DFT results

Compound	Space group	Functional	Result
KBrF6 (potassium hexafluorobromate)	R-3m, No. 166	r2SCAN meta-GGA	in-plane electron effective mass m*_ab 6.8 m₀; c-axis electron effective mass 2.6 m₀
TlAg2YBr6	R3	r2SCAN+rVV10	in-plane electron effective mass m*_ab 0.62 m₀; c-axis electron effective mass 0.57 m₀
Au2Al2Se3S	C2	r2SCAN meta-GGA	effective electron mass at 22° to the a* axis 0.29 m₀; effective mass of electrons at an angle of 19° to [10−1] 0.36 m₀; b-axis electron effective mass 0.63 m₀
Ag1 Br6 V1	R-3, No. 148	r2SCAN+rVV10	in-plane electron effective mass m*_ab 0.79 m₀; c-axis electron effective mass 2.4 m₀
CuMoO4 (copper molybdate)	Cmcm, No. 63	r2SCAN meta-GGA	c-axis electron effective mass 14 m₀; m_e*[100] 20 m₀
F2 O6 S2 Tl1	P-3, No. 147	r2SCAN+rVV10	in-plane electron effective mass m*_ab 9.4 m₀
Ta2O5 (tantala)	C2/m, No. 12	r2SCAN meta-GGA	effective mass of electrons at an angle of 24° to [101] 0.59 m₀; b-axis electron effective mass 0.71 m₀; effective mass of electrons at an angle of 5° to [10−1] 1.8 m₀
Li2 Ni1 O4 Pb1	Imma, No. 74	r2SCAN+U	b-axis electron effective mass 0.43 m₀; m_e*[100] 0.46 m₀; c-axis electron effective mass 0.48 m₀
Cu3SbSe3	Pnma	r2SCAN meta-GGA	b-axis electron effective mass 0.45 m₀; c-axis electron effective mass 0.67 m₀; m_e*[100] 1.5 m₀
Al1 In1 Te3	Cc, No. 9	r2SCAN+rVV10	conduction-band effective mass along the [101] axis 0.20 m₀; conduction-band effective mass along the [10−1] axis 0.36 m₀; b-axis electron effective mass 0.42 m₀
Bi2MnF12	P1	r2SCAN+U	electron effective mass at 13° from the a axis 2.1 m₀; effective mass of electrons at an angle of 3° to [111] 2.8 m₀; effective mass of electrons at an angle of 26° to the crystallographic b axis 30 m₀
Ba2Cm(BO3)2Cl	P2_1/m, No. 11	r2SCAN meta-GGA	effective mass of electrons at an angle of 5° to [101] 0.61 m₀; b-axis electron effective mass 0.69 m₀; effective mass of electrons at an angle of 26° to [10−1] 0.95 m₀